DFT results

- amorphous Si₃N₄ with 4.3×10¹⁴ cm⁻² NH₂ and 4.3×10¹⁴ cm⁻² NH, reaction [C11H19O2]* + Mo(CO)6 → [C11H19O2]Mo(CO)5* + CO at a full inhibitor layer of 2,2,6,6-tetramethyl-3,5-heptanedione (enol) (bound by Hthd + NH2* → C11H19O2* + NH3; 1.7 per nm²), 1.16 nm² cell, gas at 10 Pa: transition-state theory on ωB97M-V//r2SCAN+rVV10 (remark: not checked against measurements; its edge-sharing tetrahedra may be unusually reactive; one patch of a glass that a learned potential made; the slab has a lower form; with estimated vibrations) log10 of the net turnover frequency in s⁻¹ at 150 °C, neglecting competing reactions -18.8, log10 of the net turnover frequency in s⁻¹ at 250 °C, neglecting competing reactions -15.2, log10 of the net turnover frequency in s⁻¹ at 350 °C, neglecting competing reactions -12.8